First-principles data

r2SCAN run on substitutional Cu on the Sc site at the Al3Sc(111)/Ru(0001) coincidence interface, one solute atom per 0.87 nm², with Ru strained 2.7% and 2.7% to fit a 3:13 surface-cell match at 16.1° rotation (remark: not checked against measurements; an idealized interface, with no sites tried inside the Ru; the conductor would break within itself first) finished: substitutional-solute segregation energy to the Al3Sc fracture surface from bulk Al3Sc (negative for favorable segregation) = -0.57 eV